| crystal | system | theory | remark | E<sub>f</sub> (q = -1) [eV] |
|---|---|---|---|---|
| amorphous InGaZnO<sub>4</sub> containing an F_i defect | at a site where it rests at charge -1 as a fluoride ion, with F bonded to Ga at 1.93 Å, In at 2.13 Å, Fermi level at the conduction band minimum, against ½F2 | r²SCAN | a learned potential made the glass; not checked against measurements; one site in one model | -3.51 |